amorphous oxide with a metal composition of In:Ga:Zn = 1:4:1, 10 non-hydroxyl O atoms (those within 4 Å of the defect) at interstitial H (charge -1; as a hydroxyl; nearest metals Zn at 2.7 Å, In at 2.7 Å, In at 3.1 Å, Zn at 3.2 Å and Ga at 3.3 Å) / r2SCAN (remark: not checked against measurements; a learned potential made the glass; metals trap two of the electrons, and in HSE06 such forms are almost never as stable as charge +1; without the cell's charged background, about 0.2 eV higher per unit of positive charge) / mean initial-state ΔEB(O 1s) relative to the same atoms with no defect: 0.06 eV
amorphous oxide with a metal composition of In:Ga:Zn = 2:3:1, 14 O atoms (those within 4 Å of the defect) at an O vacancy (charge 0; the missing O was bonded to 2 In and 2 Ga; nearest metals In at 1.9 Å, Ga at 1.9 Å, Ga at 2.4 Å, In at 2.4 Å and In at 3.6 Å) / r2SCAN (remark: not checked against measurements; a learned potential made the glass) / mean initial-state ΔEB(O 1s) relative to the same atoms with no defect: -0.03 eV
amorphous Ga-Zn-O with Ga:Zn = 5:1, 17 O atoms (those within 4 Å of the defect) at an O vacancy holding one H (charge -1; as H on metal; the missing O was bonded to 2 Ga and 1 Zn; nearest metals Ga at 1.4 Å, Ga at 1.8 Å, Zn at 2.8 Å, Ga at 3.2 Å and Ga at 3.3 Å) / r2SCAN (remark: not checked against measurements; a learned potential made the glass; metals trap two of the electrons; without the cell's charged background, about 0.2 eV higher per unit of positive charge) / mean initial-state ΔEB(O 1s) relative to the same atoms with no defect: -0.14 eV